The point defect H_i in CNb [Fm-3m, cubic] (most stable site, H next to 1 C) was studied in r2SCAN, where its shortest hydrogen-carbon distance equals 1.12 Å and its shortest distance from H to any C site of the undistorted host lattice equals 1.06 Å.
the reaction Al(CH3CH(CH3)O)* → Al* + CH3CH(CH3)O* on Al-terminated γ-TiAl(110) was studied in r2SCAN+rVV10//rev-vdW-DF2 (remark: this method puts whole depositions too far uphill; the slab's lower magnetic state isn't used), where its ΔrE for separately adsorbed species equals 0.52 eV.
Within transition-state theory on ωB97M-V//PBE0-D3(BJ), the gas-phase reaction SeH(nPr) → SeH2 + propene (remark: not checked against measurements) is found to have a decadic logarithm of k∞ in s⁻¹ at a temperature of 200 °C of -16.9, a decadic logarithm of k∞ in s⁻¹ at a temperature of 300 °C of -11.5 and a decadic logarithm of k∞ in s⁻¹ at a temperature of 400 °C of -7.7.
Within r2SCAN ΔSCF, an O atom (bonded to 5 Hf at 2.24 to 2.70 Å; 4.3 Å into the amorphous HfO2 from the electrode's outer plane) in a stack of TaN(001)/a-HfO2/TaN(001) MIM structure (remark: atoms' shifts narrowly missed their lab check; one small model of the interface; the shift's zero is unsure by a few tenths of an eV) is found to have an O 1s core-electron binding energy shift (ΔCEBE), zeroed at the mean for amorphous HfO2 lying 3 to 5.5 Å from the metal of -0.04 eV.
The C_Si–Cr_i center in diamond cubic Si (in its lowest form at each charge) was studied in HSE06, where its V_rel (q = 0) equals -7.6 Å^3, its lowest (most negative or least positive) strain derivative of the formation energy among defect orientations, (001) biaxial tension, q = 0 equals 55 meV/%, its maximum dE_f/dε over defect orientations for biaxial tensile strain in the (001) plane, charge state 0 equals 66 meV/%, its rate of change of the formation energy with uniaxial-stress tensile strain along [110], q = 0, lowest value over orientations equals -52 meV/% and its strain derivative of the defect formation energy for uniaxial stress along [110] (tensile strain positive), charge state 0, maximum over defect orientations equals 103 meV/%.
The reaction Si-N + NH3 → Si-NH2 + H-N of one molecule with one Si-N bond in hydrogenated amorphous silicon nitride (a-SiN:H, 20 at.% H, Si44N62H26 supercell) (at one 1.71 Å bond picked as typical, with the attacked Si bonded to 4 N, and the leaving N to 3 Si at angles of 111° and 131° to the bond) was studied in r2SCAN+rVV10 (remark: the glass is a bond-switching model; other bonds change too; the attacked bond doesn't fully break), where its ZPE correction to ΔE_rxn (relative to the separated gas molecule and glass) equals 0.17 eV.
adsorbed HF on Mo(111) was studied in rev-vdW-DF2, where its ΔE_ZPE upon adsorption equals 0.01 eV, its Bader charge on the adsorbate (net) equals -0.17 e, its adsorbate-induced work function change, one adsorbate per 1.2 nm² equals 0.11 eV and its largest harmonic frequency of the adsorbed species equals 2787 cm-1.
Within HSE06 on r2SCAN geometries, an O atom (bonded to 3 In and 1 Zn at 2.01 to 2.15 Å) in amorphous In-Ga-Zn oxide (In:Ga:Zn = 3:1:1) (defect-free, quenched sample 4) (remark: such values missed their lab check; a learned potential made the glass) is found to have a nuclear quadrupole coupling constant C_Q of ¹⁷O of -1.34 MHz.
An O atom (neighbours Ga at 1.84 Å (which has 4 O), Ga at 1.88 Å (3 O), In at 2.07 Å (5 O); 2.97 Å from the defect) at an O vacancy (charge 0; the missing O was bonded to 1 In, 1 Ga and 1 Zn; nearest metals Ga at 1.5 Å, Zn at 1.7 Å, In at 2.3 Å, Zn at 3.0 Å and Zn at 3.2 Å) in low-density non-crystalline InGaZnO4 (mass density 5.24 g/cm³) was studied in HSE06 on r2SCAN geometries (remark: such values missed their lab check; a learned potential made the glass; the structure isn't a minimum in HSE06), where its nuclear quadrupole coupling constant C_Q of ¹⁷O equals 5.50 MHz and its quadrupolar asymmetry equals 0.35.
the gas-phase dissociation BH2(OiPr) → BH2 + OiPr was studied in B2GP-PLYP-D3(BJ)//ωB97X-D3(BJ) (remark: not checked against measurements), where its BDE at 0 K equals 6.04 eV.
the N_O defect in a-In-Ga-Zn-O with a cation ratio of In:Ga:Zn = 1:1:2 (at an O site originally bonded to Zn at 1.92 Å, Zn at 1.95 Å, In at 2.11 Å) was studied in DD-PBE0 (remark: a learned potential made the glass; not checked against measurements, and a related check on crystals missed; a single hole may be bound too weakly; one site in one model; includes a lasting rearrangement of the glass), where its (+1/0) CTL below the CBM equals 0.61 eV and its (+1/0) CTL above the VBM equals 2.85 eV.
Within HSE06, C on Se's site in free-standing monolayer GaSe (remark: such sites, shapes and spins missed their lab check) is found to have a total spin moment, charge state +2 of 0.0 Bohr magnetons, a shortest C–Ga interatomic distance at charge +2 of 1.95 Å, a Bader partial charge on the C atom, cell charge +2 of -1.49 e, a total spin moment, charge state +1 of 1 Bohr magnetons, a shortest C–Ga interatomic distance at charge +1 of 1.93 Å and a Bader partial charge on the C atom, cell charge +1 of -1.48 e.
Within r2SCAN, the point defect F_O in cubic O3Sc2 (charge -1) is found to have a Bader charge of one Sc atom 2.1 Å from the defect center of 2.07 e, a Bader charge of one Sc atom 2.2 Å from the defect center of 2.08 e, a Bader charge of one Sc atom 2.3 Å from the defect center of 2.07 e, a Bader charge of one Sc atom 2.6 Å from the defect center of 1.54 e, a ⟨q_Bader⟩ over 2 O atoms at 2.7 Å from the defect centre of -1.39 e and a ⟨q_Bader⟩ over 3 O atoms at 2.8 Å from the defect centre of -1.39 e.
Within r2SCAN+rVV10, one H2 molecule in porous organosilica glass (SiCOH) with Me/Si = 2/3 (simulation cell: Si27C18O45H54) (at one cell's bottleneck, centred 2.56 Å from the nearest atom of the undisturbed glass, closest contact H to H 2.64 Å, at the transition state) (remark: the glass is a bond-switching model) is found to have a largest harmonic wavenumber of the guest species with the host immobilized of 4380 cm-1, a rigid-host harmonic frequency ω of guest mode 2 (in descending order of frequency) of 250 cm-1, a rigid-host harmonic frequency ω of guest mode 3 (in descending order of frequency) of 210 cm-1 and a 4th highest harmonic frequency from the guest-only partial Hessian of 160 cm-1.
SiMe3(NMe2) adsorbed on a free monolayer of WS2 (coverage 0.72 per nm², intact) was studied in RPBE-D3//r2SCAN+rVV10 (remark: not checked against measurements), where its adsorption energy E_ads (negative = exothermic) equals -0.63 eV.
AlH(CH3)2(ads) → AlH(CH3)(ads) + CH3(ads) on θ-CuAl2(001) (Al termination, CH3 precoverage 6.8 nm⁻²) (1.46 nm² cell) was studied in RPBE//rev-vdW-DF2 (remark: the surface itself rearranges; the layer rearranges into a higher form than its reference, and a lower one may exist; the saddle has no imaginary mode on a rigid slab), where its activation barrier for the back reaction starting from separately adsorbed products equals 0.36 eV.
One triplet O2 molecule in amorphous Al2SiO5 (at one cell's bottleneck, in a ring of 4 Al, 2 Si and 6 O atoms, centred 1.77 Å from the nearest atom of the undisturbed glass, closest contact O to O 2.41 Å) was studied in r2SCAN on r2SCAN+rVV10 geometries (remark: not checked against measurements; a learned potential made the glass; the search can miss sites where the gas takes an electron or reacts), where its permeation barrier (highest point on the lowest-barrier path through the glass, relative to the free gas) equals 1.93 eV and its diffusion activation energy ED (maximum along the most favourable pathway through the glass, measured from the most stable site) equals 1.65 eV.
The reaction O-H* + HfCl4 → O-HfCl3* + HCl at a full inhibitor layer of bis(dimethylamino)dimethylsilane (bound by SiMe2(NMe2)2 + H* → SiC4H12N* + C2H7N; 1.7 per nm²) on amorphous HfO2 surface with an OH density of 6.7 nm⁻² (1.19 nm² cell) was studied in optB88-vdW//r2SCAN+rVV10 (remark: not checked against measurements; one patch of a glass that a learned potential made; other bonds change too), where its reaction energy from the separated reactants to the adsorbed products equals -2.20 eV and its overall energy change of reaction from isolated reactants to isolated products equals -1.76 eV.
The point defect N_O in monoclinic Ga2O3 (charge -1, at a 4-fold site of O, Cs symmetry, local vibrational mode: the only one, mainly a stretch of Ga-N) was studied in r2SCAN (remark: may lie within the host's longitudinal optical band), where its fraction of the mode's kinetic energy localized on the defect's N atom equals 0.74, its squared amplitude of the normalized mass-weighted eigenvector on an O atom close to the defect equals 0.11 and its kinetic energy distribution (KED) fraction for one gallium atom 1.85 Å from the defect's nitrogen equals 0.04.
Within ωB97M-V//ωB97X-D3(BJ), the fragmentation pathway [MoF2Cl]⁺ → MoF2 + [Cl]⁺ (gas phase) (remark: not checked against measurements) is found to have a 0 K dissociation energy of 7.87 eV.
MeSO3H adsorbed on bare Co(0001) (coverage 1.19 per nm², intact) was studied in rev-vdW-DF2 (remark: the same calculation in r2SCAN+rVV10 missed its lab check; at best metastable, as a reacted form is lower in r2SCAN+rVV10), where its adsorption energy E_ads (negative = exothermic) equals -0.69 eV.
The point defect In_Zr in ordered Hf0.5Zr0.5O2 [Cmmm, orthorhombic] was studied in DD-RSH-CAM (remark: a lower state may be missing; this method missed its lab check), where its (0/-1) CTL above the VBM equals 1.40 eV and its (0/-1) CTL below the CBM equals 5.05 eV.
Within PBEsol, wurtzite AlN with Ge on 18.8% of the cation sites and compensating vacancies on 6.25% of the cation sites (stress-free, one quasi-random Al36Ge9N48 cell, single domain) (remark: not checked against measurements) is found to have a piezoelectric constant e33 of 1.55 C/m², a piezoelectric constant e31 of -0.65 C/m², a piezoelectric constant e15 of -0.33 C/m² and an e31,f of -1.11 C/m².
Within RPBE//rev-vdW-DF2, the dissociation of adsorbed Al(CH3CH(CH2)CH3)2I into adsorbed Al(CH3CH(CH2)CH3)I and CH3CH(CH2)CH3 on Al/Sc-terminated Al3Sc(111) (remark: this method puts whole depositions too far uphill; an adsorbate has partly split) is found to have a ΔrE for separately adsorbed species of -0.12 eV.